Simulation summary

planar-constrained hexagonal h-AlN with 8.33% of the cations replaced by Mg and 8.33% by Zr, in-plane lattice fixed to that of wurtzite (0001) at -1% biaxial strain, one Al₄₀Mg₄Zr₄N₄₈ special quasirandom structure; DFT (LDA) (remark: not checked against measurements); energy difference from the wurtzite film, E − E_film(wurtzite): 364.8 meV per formula unit
non-crystalline In-Zn oxide of metal composition In:Zn = 1:3, O atom (bonded to 4 Zn; 3.18 Å from the defect) at an O vacancy with one H 3.9 Å away (charge -1; as H on metal; the missing O was bonded to 1 In and 3 Zn; the metals nearest to the vacant site are Zn at 1.5 Å, Zn at 1.7 Å, Zn at 1.8 Å, Zn at 2.6 Å and Zn at 2.9 Å); DFT (r2SCAN) (remark: not checked against measurements; a learned potential made the glass; metals trap two of the electrons, and in HSE06 such forms are almost never as stable as charge +1; without the cell's charged background, about 0.2 eV higher per unit of positive charge; with the core hole its sign may differ); O 1s BE shift (initial state only) vs. mean O BE of the defect-free film: 0.10 eV; defect-induced initial-state shift in the O 1s binding energy of the same atom: 0.00 eV
Y at the Σ5 (001) twist grain boundary in bcc Mo, solute concentration at the boundary of 1 atom/0.99 nm²; DFT (r2SCAN) (remark: this method missed its lab check); ΔE_seg for the most stable segregation site, bulk Mo substitutional reference (negative = attractive): -1.25 eV
interstitial O in amorphous In-Ga oxide (In:Ga = 3:1), mean over sites; HSE06 (relaxed in HSE06) + transition-state theory with r²SCAN prefactors (remark: a learned potential made the glass; not checked against measurements; it may sooner change its charge at most sites; a lower hop is often missed); log10 k_hop, O-O bond passing to a different O pair via the lowest barrier, k in s⁻¹, q = 0, 100 °C: -6.0; log10 k_hop, O-O bond passing to a different O pair via the lowest barrier, k in s⁻¹, q = 0, 250 °C: -0.4; log10 k_hop, O-O bond passing to a different O pair via the lowest barrier, k in s⁻¹, q = 0, 400 °C: 2.6
wurtzite AlN, Ru substitutional on Al (RuAl), charge -1, spin 1, about C3v symmetry, nucleus: Ru with 4 N at 2.11 to 2.13 Å, part of the defect and with the most spin; r²SCAN on HSE06 geometries (remark: transition-metal guests' couplings missed their lab check; the ground state is unsure; the orbital term is left out, and may be large); ¹⁰¹Ru isotropic hyperfine constant: 67.8 MHz; axial component b of the ¹⁰¹Ru hyperfine tensor (A∥ = A_iso + 2b): 27.4 MHz
α-cristobalite SiO₂(101) surface with 4.9 single silanol groups per nm², band of the umbrella of CH3 bonded to C (mixed with the wag of CH2 bonded to C and N; 3 modes per cell) at the reacting site after the step O-SiMe3* + SiH2(NEt2)2 → O-SiH2(NEt2)* + SiMe3(NEt2) (earlier: SiMe3(NMe2) binds at O-H and loses NMe2 as HNMe2), 1.6 nm² surface cell; r²SCAN+rVV10 (remark: not checked against measurements; the product may have lower forms); IR intensity per cell from the dynamic dipole normal to the surface: 21 km/mol
hydroxylated β-Ga2O3(010), with 5.8 terminal OH and 5.8 bridging OH per nm², C atom (in C2H5Ga; bonded to 3 H and C) of the adsorbed product of the step O-H* + O-GaEt2* → (O)2GaEt* + C2H6 (earlier: GaEt3 binds at O-H and loses Et as C2H6), coverage 0.73 per nm²; r²SCAN+rVV10 (remark: the product may have lower forms); bond distance R(C–H): 1.09 Å; bond length d(C-C): 1.53 Å; z coordinate relative to the highest non-hydrogen atom of the slab without adsorbate: 2.3 Å
cyclo-C(CH₂CH₃)CH₂CH₂CHCH adsorption structure on Ir(100); rev-vdW-DF2; minimum adsorbate–surface C–Ir distance: 2.12 Å; minimum adsorbate–surface H–Ir distance: 1.88 Å; longest C–C bond in the adsorbed species: 1.54 Å; d(C–H) in the adsorbate: 1.17 Å
indium aluminum phosphide InAlP₂ [P-4m2], Mg substitutional on Al (MgAl); DD-RSH-CAM (remark: this method missed its lab check); maximum stable charge state: 0.00 e; lowest stable charge state: -1 e
α-quartz GeO2 [P3121], Al on Ge's site next to a vacancy of O, in its lowest form at each charge; DFT (r2SCAN) (remark: the pair may not be bound; not checked against measurements); lowest diagonal component of the elastic dipole tensor in its principal axes, for charge state -1 and a Fermi level at the valence band edge (positive if it swells the crystal): -4.8 eV; intermediate principal component of the defect elastic dipole in charge state -1, Fermi energy at the valence-band maximum, positive for a defect that expands the host: -0.6 eV; largest principal value of the elastic dipole tensor in charge state -1 with the Fermi level at the VBM (positive for lattice expansion): 2.2 eV
Mo-doped ZnO (P63mc, 6.25% of Zn sites substituted, 2.6×10²¹ cm⁻³), neutral dopant superlattice, lattice fixed at the undoped r2SCAN value, Cs site, without SOC; HSE06 on r²SCAN geometries (remark: not checked against measurements; another form is close in energy, and other methods may prefer it); E − E_VBM of the second-lowest minority-spin Mo d level in the conduction band, band average: 5.87 eV; bottom of the second-lowest minority-spin Mo d level in the conduction band above the valence band edge: 5.23 eV; top of the second-lowest minority-spin Mo d state within the conduction band, measured from the VBM: 7.46 eV; occupancy of the second-lowest spin-minority Mo d band inside the conduction band: 0.0 %; Mo share of the second-lowest minority-spin Mo d level in the conduction band: 61 %
diamond cubic Si [Fd-3m], substitutional Au adjacent to substitutional S (AuSi–SSi), N↑ − N↓ equivalent to 2 μB at q = +1 and 1 μB at q = 0; DD-r²SCAN (remark: the spin is unsure; such values missed their lab check); structural relaxation energy of the q = +1 state from the atomic positions of the q = 0 state: 0.16 eV; Huang–Rhys factor in charge state +1, starting from the geometry of charge state 0: 10; 1D effective phonon energy ħΩ, charge +1, +1/0 CCD: 16 meV; structural relaxation energy of the q = 0 state from the atomic positions of the q = +1 state: 0.15 eV; Huang–Rhys factor in charge state 0, starting from the geometry of charge state +1: 10; 1D effective phonon energy ħΩ, charge 0, +1/0 CCD: 15 meV